Simulation summary

According to HSE06, C14H28N2O12Zn [P-1] has a calculated minimum vertical gap between the valence and conduction bands of 4.24 eV and a calculated band gap with SOC of 4.20 eV.
According to HSE06, Sr2Sc2(B2O5)(BO3)2 [P-1] has a calculated minimum vertical gap between the valence and conduction bands of 6.50 eV and a calculated band gap with SOC of 6.47 eV.
According to HSE06, TlCr2PaO8 [C2/m] has a calculated minimum vertical gap between the valence and conduction bands of 2.35 eV and a calculated band gap with SOC of 2.05 eV.
According to HSE06, AgCuSe (silver copper selenide) [Cmcm] has a calculated minimum vertical gap between the valence and conduction bands of 0.68 eV, a calculated band gap with SOC of 0.69 eV and a calculated min. direct gap (incl. SOC) of 0.69 eV.
According to HSE06, Na2NiPdF8 [Cmmm] has a calculated minimum vertical gap between the valence and conduction bands of 2.54 eV.
According to HSE06, Gd3NbO7 [Pnma] has a calculated minimum vertical gap between the valence and conduction bands of 4.39 eV.
At the HSE06 level, ErCo(CN)6 [P63/mmc] (remark: 4f levels left out) shows a calculated minimum vertical gap between the valence and conduction bands of 6.30 eV.
According to HSE06, Rb2Mg2InCl7 [I4/mmm] has a calculated minimum vertical gap between the valence and conduction bands of 5.13 eV and a calculated band gap with SOC of 4.98 eV.
According to HSE06, LaNpO2Cl2 [P4mm] has a calculated minimum vertical gap between the valence and conduction bands of 2.89 eV.
According to HSE06, CaH4P2O8 [P-1] has a calculated minimum vertical gap between the valence and conduction bands of 7.84 eV and a calculated band gap with SOC of 7.72 eV.
According to HSE06, SrNi4P6 [C2/c] has a calculated minimum vertical gap between the valence and conduction bands of 0.68 eV and a calculated band gap with SOC of 0.60 eV.
At the HSE06 level, K2UO2(C2O4)(SO4)·3H2O [P-1] shows a calculated minimum vertical gap between the valence and conduction bands of 3.75 eV, a calculated band gap with SOC of 3.53 eV and a calculated min. direct gap (incl. SOC) of 3.55 eV.
According to r2SCAN+U, Y2CoCrO6 [P21/c] has a calculated minimum vertical gap between the valence and conduction bands of 1.91 eV.
According to HSE06, RbAcSiO4 [P21/m] has a calculated minimum vertical gap between the valence and conduction bands of 5.84 eV, a calculated band gap with SOC of 5.72 eV and a calculated min. direct gap (incl. SOC) of 5.82 eV.
At the r2SCAN+rVV10 level, FrNaHgTe2 [Cmme] shows a calculated minimum vertical gap between the valence and conduction bands of 2.09 eV, a calculated band gap with SOC of 1.83 eV and a calculated min. direct gap (incl. SOC) of 1.90 eV.
According to HSE06, Fr3KTe2 [P-4m2] has a calculated minimum vertical gap between the valence and conduction bands of 2.23 eV, a calculated band gap with SOC of 2.05 eV and a calculated min. direct gap (incl. SOC) of 2.11 eV.
According to HSE06, C20H14Br2 [P21/c] has a calculated minimum vertical gap between the valence and conduction bands of 3.12 eV and a calculated band gap with SOC of 3.11 eV.
According to HSE06, C12H14N2O2S4 [P21/c] has a calculated minimum vertical gap between the valence and conduction bands of 2.05 eV and a calculated band gap with SOC of 2.05 eV.
According to HSE06, In5GaCl8 [F-43m] has a calculated minimum vertical gap between the valence and conduction bands of 3.75 eV and a calculated band gap with SOC of 3.58 eV.
According to HSE06, CsBaCuBr4 [P21/m] has a calculated minimum vertical gap between the valence and conduction bands of 4.11 eV and a calculated band gap with SOC of 4.09 eV.
At the HSE06 level, C3H7N9O [P21/c] shows a calculated minimum vertical gap between the valence and conduction bands of 4.19 eV and a calculated band gap with SOC of 4.16 eV.
At the r2SCAN+rVV10 level, Cs2RbBi [P63/mmc] shows a calculated minimum vertical gap between the valence and conduction bands of 0.39 eV and a calculated band gap with SOC of 0.00 eV.
According to HSE06, VIrP [Pnma] has a calculated minimum vertical gap between the valence and conduction bands of 0.82 eV.
At the HSE06 level, cubic ruthenium tetraoxide shows a calculated minimum vertical gap between the valence and conduction bands of 3.56 eV and a calculated band gap with SOC of 3.55 eV.
At the HSE06 level, wurtzite magnesium telluride shows a calculated minimum vertical gap between the valence and conduction bands of 3.38 eV, a calculated band gap with SOC of 3.09 eV and a calculated min. direct gap (incl. SOC) of 3.09 eV. In the lab, MgTe (P63mc) shows a band gap of 3.49 eV (β, wurtzite, direct).
According to r2SCAN, CuCoHfS4 [Imma] has a calculated minimum vertical gap between the valence and conduction bands of 0.65 eV and a calculated band gap with SOC of 0.32 eV.
At the HSE06 level, C8H14N4O4 [P-1] shows a calculated minimum vertical gap between the valence and conduction bands of 3.97 eV and a calculated band gap with SOC of 3.91 eV.
At the HSE06 level, C14H12CdN8S2 [P-1] shows a calculated minimum vertical gap between the valence and conduction bands of 3.22 eV and a calculated band gap with SOC of 3.01 eV.
At the HSE06 level, Li2ZnSiO4 (lithium zinc orthosilicate) [Pmn21] shows a calculated minimum vertical gap between the valence and conduction bands of 5.92 eV and a calculated band gap with SOC of 5.88 eV.
According to HSE06, MgCdSi2P4 [I-4] has a calculated minimum vertical gap between the valence and conduction bands of 2.11 eV and a calculated band gap with SOC of 2.11 eV.
At the HSE06 level, MgHfF6 [R-3] shows a calculated minimum vertical gap between the valence and conduction bands of 9.91 eV, a calculated band gap with SOC of 9.90 eV and a calculated min. direct gap (incl. SOC) of 9.90 eV.
According to HSE06, C7H6N2 [P21] has a calculated minimum vertical gap between the valence and conduction bands of 4.39 eV and a calculated band gap with SOC of 4.23 eV.